HSE06-D3(BJ)//r2SCAN+rVV10 gives the ligand transfer F* + AlCl(CH3)2 → Cl* + AlF(CH3)2, which hands Cl to a top Ga atom (originally bonded to 6 F) on sixfold-coordinated site on GaF₃(011̄2) (periodic surface cell, 2.01 nm² in area) (remark: not checked against measurements) an initial-state adsorption energy E_ads (negative values indicate binding) of -2.40 eV, a net reaction energy including product desorption, relative to the separated reactants of -0.46 eV, a reaction energy before product desorption, relative to the separated reactants of -2.92 eV and an E_des of the gaseous product of 2.46 eV.
HSE predicts that interstitial H near the interface of amorphous SiO2 on amorphous InGaZnO4 (model 2) (0.4 Å into the amorphous SiO2 from interface 2, bonded to 1 O at charge +1, bonded to 1 Zn at charge -1) (remark: one site in one model; a metastable level; the H stays a proton, with its electrons on the stack's own atoms; its depth differs with its charge; this method missed its lab check; includes rebonding) has an energy of the vertical -1 → 0 charge transition level measured from the valence band edge of amorphous InGaZnO₄ of 0.10 eV, a structural relaxation energy after vertical charging, q = -1 to q = 0 of 2.04 eV and a mass-weighted displacement ΔQ between charge states 0 and -1 of 11.8 amu^½ Å.
r²SCAN gives an H atom (neighbours Zn at 1.66 Å (which has 4 O), In at 2.01 Å (5 O); nearest O at 2.66 and 2.69 Å) at an O vacancy holding one H (charge -1; as H on metal; the missing O was bonded to 2 In and 2 Zn; nearest metals Zn at 2.0 Å, In at 2.3 Å, In at 2.4 Å, Ga at 2.5 Å and Zn at 2.6 Å) in amorphous InGaZnO_x (In/Ga/Zn molar ratio 3/1/1) (remark: such values missed their lab check, which had only other elements; a learned potential made the glass; it may ionize in a larger cell; metals trap two of the electrons, and in HSE06 such forms are almost never as stable as charge +1) a NQCC C_Q for ²H of 0.045 MHz and a η (EFG) of 0.56.
r2SCAN+rVV10 predicts that InSe monolayer, free-standing, with one top-side Se point vacancy and one Cr atom (landing site when arriving from above) has a q_Bader(Cr) of 0.67 e, a Hirshfeld spin moment of Cr of 4.14 μB, a net spin moment of 4 μB, a nearest-neighbor Cr–Se distance of 2.65 angstrom and a nearest-neighbor Cr–In distance of 2.70 angstrom.
r2SCAN + T-matrix and Boltzmann transport gives Al at an interstitial site (Alᵢ) in GaAs (1E20 defects/cc, defect charge +3, free-carrier scattering off) (remark: this method missed its lab check on dopants that give free carriers; the defect's scattering is probably a little low) a 300 K lattice thermal conductivity with phonon MFPs boundary-limited to 20 nm of 5.04 W m-1 K-1, a 300 K lattice thermal conductivity with phonon MFPs boundary-limited to 100 nm of 9.65 W m-1 K-1 and a 300 K lattice thermal conductivity with phonon MFPs boundary-limited to 1000 nm of 17.7 W m-1 K-1.
r2SCAN-D4//ωB97X-D3(BJ) gives the dissociative attachment process e + CHCl → Cl + CH⁻ in the gas phase (remark: not checked against measurements; a ground state's spin is unsure) a thermodynamic threshold (T = 0 K) of 2.79 eV.
B3LYP-D4/C-PCM with no outer waters gives aqueous [Hf(C3H6NO2)(OH)3(H2O)] (distorted octahedral, singlet, ligand bound by 1 amine N and 1 carboxyl O; ligand, in any protonation state: L-alaninate) an O–H bond length for the most positively charged H of 0.971 angstrom, a zero-point vibrational energy (ZPVE) of 413.0 kJ mol⁻¹ and a Hf coordination number of 6.
transition-state theory on optB88-vdW//r2SCAN+rVV10 (no better than guessing on published processes) gives the initial uptake of HfCl4 after the inhibitor bis(dimethylamino)dimethylsilane (100 Pa; a full layer wherever it stays) on clean (111) surface of copper in comparison with amorphous Al₂O₃ bearing 7.2 OH per square nanometer (precursor gas at 10 Pa) (remark: r2SCAN+rVV10 missed its lab check on sticking probabilities; first steps on ideal surfaces, not a film's selectivity; one patch of a glass that a learned potential made; the limits are for a further step that takes 1 s or no time; the slab has a lower form; this approach missed its lab check on selectivity) a log10 uptake-rate ratio, Cu(111) over Al₂O₃, at 150 °C (lower bound) of -6.5 and an upper bound for the uptake rate on Cu(111) relative to that on Al₂O₃, as log10, at 150 °C of 1.6.
r2SCAN + T-matrix and Boltzmann transport gives an In substitutional on Ge (In_{Ge}) in rutile GeO₂ (P4₂/mnm, no. 136) (-1 charge state, 1 × 10²⁰ defects per cm³, excluding scattering by free carriers, isotropic average) (remark: this method missed its lab check on dopants that give free carriers; the defect's scattering is probably a little low) a 200 K lattice thermal conductivity of 65.9 W m-1 K-1, a 400 K lattice thermal conductivity of 30.8 W m-1 K-1 and a 600 K lattice thermal conductivity of 20.3 W m-1 K-1.
r2SCAN+rVV10 predicts that one Cu adatom on H/Ge(100)-(2×1) with H–Ge–Ge–H dimers has a closest H separation at the diffusion saddle point (lowest-barrier hop) of 2.13 angstrom, an adatom z coordinate at the saddle point of the easiest hop, with the clean surface's topmost atom at z = 0 of -1.88 angstrom, an atoms-in-molecules (AIM) charge at the saddle point of the minimum-barrier hop of 0.16 e and an absolute Hirshfeld spin moment of the adatom at the saddle point of the easiest hop of 0.18 μB.
transition-state theory on r2SCAN+rVV10 predicts that the reaction [C5H5N]H* + HfCl4 → [C5H5N]HfCl3* + HCl at a full inhibitor layer of pyridine (bound by pyridine + H* → C5H6N*; 1.4 per nm²) on amorphous TiO₂ surface bearing 4.1 OH groups per nm² (surface cell area 1.46 nm², p = 10 Pa) (remark: not checked against measurements; a lower path may exist; an unconfirmed saddle; one patch of a glass that a learned potential made; the reference layer relaxed to a lower form; with estimated vibrations) has a log10 of the forward prefactor in s⁻¹ at 250 °C, with the adsorbed state as the initial state of 13.1 and a decadic logarithm of the rate coefficient in s⁻¹ for reaction out of the adsorbed state at 250 °C of -2.0.
ωB97M-V//r2SCAN+rVV10 gives gaseous AlI3 (remark: only r2SCAN+rVV10 has a lab check's verdict) a ΔE_dimerization per dimer (negative if bound) of -1.14 eV.
LAK on r2SCAN geometries predicts that an In atom (bonded to 6 O; 3.65 Å from the defect) at an O vacancy holding two H (charge 0; as two H on metals; the missing O was bonded to 4 In; nearest metals In at 1.8 Å, In at 2.4 Å, In at 2.5 Å, In at 3.1 Å and In at 3.7 Å) in amorphous In2O3 (remark: such values missed their lab check, which had only other elements; a learned potential made the glass) has a ¹¹⁵In quadrupole coupling C_Q (eQV_zz/h) of 268 MHz.
r²SCAN predicts that a Ga atom (bonded to 4 O; 3.54 Å from the defect) at an O vacancy (charge 0; the missing O was bonded to 3 In; nearest metals In at 1.7 Å, In at 2.1 Å, In at 2.4 Å, Ga at 2.9 Å and Ga at 3.5 Å) in amorphous InGaZnO4 (cooled at 3 K/ps) (remark: not checked against measurements; a learned potential made the glass; with the core hole its sign may differ) has a ΔE_B(Ga 1s, initial state) with respect to the pristine-film Ga average of -0.25 eV and an initial-state contribution to the Ga 1s binding energy shift, referenced to the same atom with no defect present of 0.16 eV.
r²SCAN predicts that TiN (Fm3̄m, no. 225) ([111] tensile deformation with full transverse and shear relaxation) has an E_strain at tensile strain ε = 15% of 272.0 meV atom⁻¹.
rev-vdW-DF2 gives CH₃CHOH* on Ir(111) (remark: this method missed its lab check) a ΔE_form with CH₄, H₂O and H₂ gases as the energy reference of 1.14 eV.
HSE06 + transition-state theory with r2SCAN prefactors predicts that amorphous gallium zinc oxide (Ga:Zn = 1:5 in atomic ratio) with interstitial hydrogen (simulation cell of 150 atoms, sample ID 3) (remark: a learned potential made the glass; the activation energy is too high, to judge by measurements) has an activation energy of diffusion for the defect in the +1 charge state, 100–400 °C of 0.96 eV and a log10 of the diffusion prefactor in cm²/s (charge +1, 100 to 400 °C) of -1.6.
r2SCAN-D4//ωB97X-D3(BJ) predicts that the gas-phase electron-impact dissociative ionization Co(CO)₂(NO)(N₂) + e⁻ → CO⁺ + Co(CO)(NO)(N₂) + 2e⁻ (remark: not checked against measurements) has a thermodynamic threshold (T = 0 K) of 15.58 eV.
PBEsol ΔSCF on r2SCAN+rVV10 geometries gives an In atom (in ClIn; bonded to Cl, and to 3 Ru of the surface) of reacted InCl3 (split into ClIn (on Ru) and 2 × Cl (on Ru)) on clean Ru(0001) (coverage = 0.99/nm2) (remark: not checked against measurements; other products may be lower) an In 3d5/2 binding energy shift relative to In bonded to 3 Cl in gas-phase InCl₃, with the work function of the adsorbate-free surface added of -4.03 eV.
HSE predicts that a Ru substitutional on Ti (Ru_{Ti}) in tetragonal BaTiO₃ (remark: the perfect host is probably unstable at 0 K) has a d_min(Ru–O), q = -2 of 2.10 angstrom and a distance of the Ru atom from the lattice site, charge -2 of 0.14 angstrom.
r2SCAN+rVV10 predicts that Nb_W–H_ad complex in free-standing monolayer 2H-WS₂ (remark: the same atoms are lower as another defect; such values missed their lab check) has a trap level E_t − E_v (-1/0) of 2.10 eV, a trap depth E_c − E_t (-1/0) of -0.13 eV and a vacuum-referenced (0/-1) charge transition level of -3.85 eV.
r²SCAN predicts that Y_Al–V_Al defect complex in Al₂Y (Fd3̄m, no. 227) (remark: not checked against measurements) has an association energy (positive if bound) for Al vacancy and Y on Al's site of 0.57 eV.
r2SCAN molecular dynamics gives the oxygen recoil atom in SiO₂ (α-quartz structure, PKA coordinated by 2 Si, 180-atom supercell, T = 0 K, recoil directed away from a bonded neighbor ~3° off that bond axis, 43° from the direction to a bonded atom and 109° from the c axis, impact parameter 1.1 Å to the Si atom 1.2 Å ahead, single trajectory at a PKA energy of 18.8 eV) an excess potential energy over the defect-free crystal at t = 2.99 fs of 4.08 eV, an excess potential energy over the defect-free crystal at t = 3.74 fs of 5.63 eV, an excess potential energy over the defect-free crystal at t = 6.16 fs of 7.26 eV, an excess potential energy over the defect-free crystal at t = 9.03 fs of 6.93 eV, an excess potential energy over the defect-free crystal at t = 12.18 fs of 8.76 eV and an excess potential energy over the defect-free crystal at t = 19.38 fs of 11.20 eV.
r2SCAN+rVV10 predicts that the coincidence interface of Mo(110) with N-terminated wurtzite AlN(000-1) (matched at 6:5 surface cells, rotated by 19.5°, AlN strained by 1.4% and -0.6%) (remark: the same calculation in r2SCAN missed its lab check; an idealized interface) has an adhesion energy of 4.59 J/m^2.
r2SCAN on r2SCAN+rVV10 geometries predicts that 180° domain wall on (100) in ferroelectric orthorhombic Pca2_1 HfO₂ with La substituted for Hf at the wall (with the tetragonal pattern reversed and the polar layers in register, charge -1, defect at (0, 0, 0) of the non-polar parent's cell, one defect per 51 Å² of wall, wall moving with oxygen crossing the cation plane) (remark: not checked against measurements) has a barrier to domain-wall motion in the defect-free reference, same wall area of 0.090 eV.
r2SCAN on r2SCAN+rVV10 geometries predicts that the reaction Si-H + HBr → Si-Br + H2 of one molecule with one Si-H bond in amorphous Si₃₆N₂₂C₂₈H₅₄ (SiCN:H, [H] = 39 at.%) (at a representative 1.5 Å Si–H bond, with the attacked Si coordinated by 1 H, 1 N and 2 C, and the leaving H by 1 Si) (remark: barely checked against measurements; the glass is a bond-switching model; probably about 0.2 eV too low, to judge by coupled cluster on molecules) has a barrier height ΔE‡ relative to the infinitely separated molecule and glass of 1.01 eV and an energy barrier relative to the most stable pre-reaction complex at the bond of 1.24 eV.
HSE06-D3(BJ)//r2SCAN+rVV10 predicts that the etch step *Al + *OH + HF(g) → *Al-F + H2O(g) (HF turning OH into H2O) on hydroxylated α-Al2O3(0001), with 5.1 terminal OH and 5.1 bridging OH per nm² (1.37 nm² cell) (remark: not checked against measurements) has an initial-state adsorption energy E_ads (negative values indicate binding) of -0.83 eV, a net reaction energy including product desorption, relative to the separated reactants of -0.49 eV, a reaction energy before product desorption, relative to the separated reactants of -1.33 eV and an E_des of the gaseous product of 0.83 eV.
GGA-PBEsol gives wurtzite GaN with Mg on 6.25% of the cation sites and W on 2.08% of the cation sites (stress-free, one quasi-random Ga44Mg3WN48 cell, single domain) (remark: not checked against measurements) an e33 piezoelectric coefficient of 0.83 C/m2, an e31 piezoelectric coefficient of -0.44 C/m2, an e15 piezoelectric coefficient of -0.28 C/m2 and a substrate-clamped piezoelectric coefficient (e31,f) of -0.66 C/m2.
rev-vdW-DF2 predicts that Al(EtCp)(CH3)2 adsorbed on Al/Ir-terminated IrAl(110) has a nearest-neighbour Al_ads–Ir_surf distance of 2.48 angstrom, a shortest Al_ads–Al_surf distance of 2.59 angstrom, a nearest-neighbour C_ads–Ir_surf distance of 2.21 angstrom, a nearest-neighbour C_ads–Al_surf distance of 2.29 angstrom, a maximum Al–C bond distance in the adsorbate of 2.38 angstrom and a longest carbon-carbon bond length in the adsorbate of 1.53 angstrom.
r2SCAN+rVV10 gives AlMe3 adsorbed on a free monolayer of WSe2 (coverage 0.66 × 10¹⁴ cm⁻², molecular state) (remark: not checked against measurements; counts from the monomer, though the vapour can be largely dimers) an energy of adsorption, negative when adsorption is favorable of -0.54 eV.
PBEsol on HSE06 geometries gives the F–F complex (Fᵢ–F_{O}) in monoclinic HfO₂ (P2₁/c, no. 14) (charge +1, spin 1/2, on the O site with 3 Hf at a mean 2.08 Å, about C1 symmetry, nucleus: Hf with 7 O at 2.06 to 2.20 Å, 2.16 Å from the atom with the most spin) (remark: a lower, rearranged state exists; the isotropic part lacks core polarization) a Hf-177 isotropic HFCC of -16.7 MHz and a ¹⁷⁷Hf dipolar HFC A_dip (A∥ = A_iso + 2A_dip) of -0.62 MHz.
HSE06 on r2SCAN geometries gives an O atom (bonded to 1 In and 3 Zn; 3.42 Å from the defect) at an O vacancy (charge +2; the missing O was bonded to 1 Ga and 3 Zn; nearest metals Zn at 1.9 Å, Zn at 2.4 Å, Ga at 2.8 Å, Zn at 3.0 Å and Zn at 3.1 Å) in amorphous InGaZnO_x (In/Ga/Zn molar ratio 1/3/6) (remark: such values missed their lab check; a learned potential made the glass) a ¹⁷O quadrupolar coupling constant C_Q of -2.29 MHz.